According to non-spin-polarized r2SCAN+rVV10//rev-vdW-DF2, the reaction AlH2* → AlH* + H* on Ni2Al3(10-11) (remark: the same calculation in rev-vdW-DF2 missed its lab check; these minima needn't be the lowest) has a forward reaction barrier relative to the local minimum directly before the TS of 0.260 eV and a reverse activation energy relative to the adjacent product-side local minimum of 0.232 eV.

According to r2SCAN ΔSCF on r2SCAN+rVV10 geometries, a surface Zr atom (bonded to 6 O, and to C of the adsorbate; 1.8 Å below the adsorbate-free surface's top heavy atom) beside intact adsorbed AlEt3 on hydroxylated (-111) face of monoclinic-phase ZrO2 bearing 4.5 bridging OH groups per square nanometer (surface coverage 0.75 nm⁻²) (remark: its lab check passed, but had no case like this; a bond of the surface opens; less sure, as electrons probably drifted into a level that the hole pulls down; less sure for a transition metal in a compound) has a Zr 3d5/2 binding energy shift relative to the substrate peak of 0.02 eV and a Zr 3d5/2 XPS shift due to final-state effects, measured from the substrate's own peak of -0.03 eV.

At the LDA level, P21/c HfO2 with 6.25% of the cations replaced by Sn (in-plane lattice fixed to the polar phase's (001) plane at -2% biaxial strain, most stable orientation of this phase, one Hf30Sn2O64 special quasirandom structure) (remark: not checked against measurements) shows an energy relative to the polar orthorhombic Pca2_1 film of -36.4 meV per formula unit.

According to HSE06, substitutional Fe on the Hf site in hafnon (HfSiO4) (charge 0, spin 3, about C1 symmetry, nucleus: O with 1 Si at 1.62 Å, 1 Hf at 2.10 Å and 1 Fe at 2.12 Å, 2.12 Å from the atom with the most spin, mean of 2 alike) (remark: the ground state is unsure) has an isotropic ¹⁷O HFCC of -8.16 MHz, an electron–nuclear dipolar coupling constant T for ¹⁷O (A∥ = A_iso + 2T) of -2.99 MHz, a CQ(¹⁷O) of 2.94 MHz, an EFG asymmetry parameter η of 0.73, a ∫(ρ↑ − ρ↓) dV over the atom's Voronoi cell of 0.098 electrons and a PAW-sphere s spin population of the atom of 0.006 electrons.